Computed values

GGA-PBEsol predicts that CdHg₂S₂Se (space group R3m, no. 160) has a frequency of the lowest Γ-point optical mode (negative values denote imaginary frequencies) of 23.35 cm-1. MACE-MPA-0 (machine-learned potential) predicts that TiSnSe4O12 (space group P-1) has a mean atomic volume of 15.6 Å³/atom. MS2 gives GeTiO₃ (space group Amm2, no. 38) a mean atomic volume of 12.0 Å³/atom. GGA-PBEsol gives Fe₂Pt₅Ni₃ (space group C2/m, no. 12) (under uniaxial strain of +2% in the [010] direction) a longest Ni–neighbour distance in the first coordination sphere of 2.752 angstrom and an average strain perpendicular to the loading direction of -0.754 %. HLE17 predicts that CuCrO₄ (space group Cmcm, no. 63) (under uniaxial strain of +1.6% in the [100] direction) has a spin polarization near the Fermi level of -90.80 % and a max. atomic spin moment ms of 0.545 μ_B. GGA-PBEsol predicts that Mg₂Lu₃In (space group Cmmm, no. 65) (with the lattice vectors of Mg₂La₃In) has a calculated band gap of 0.00 eV. vdW-DF3-opt2 gives LaCoGeN (space group P4/nmm, no. 129) a mean atomic volume of 15.7 Å³/atom. PBEsol+DMFT predicts that Sc₂MnCo₃ (space group P-3m1, no. 164) has a maximum long-time d-shell magnetic moment in the paramagnetic phase of 3.515 μ_B and a max. d-shell μ_inst of 3.682 μ_B.